Computed values

When the (0001) surface of hcp Cd in P63/mmc (5.6 Å film) is calculated with PBEsol, the density of states within about 0.2 eV of the Fermi level is 0.317 states/eV per atom.

We ran PBEsol on a (001)-oriented ordered Sc₀.₅Ga₀.₅N surface in Fd3̄m (8.7 Å film) and found that its surface energy is 1.08 J/m2.